DFT results

We ran DFT (r2SCAN) on a (001) film of Rh2Ni3 (about 13 Å thick ({110} on the underlying cubic axes), with Cu for the outermost Ni) and found that its magnetization M is 0.71 μ_B/atom.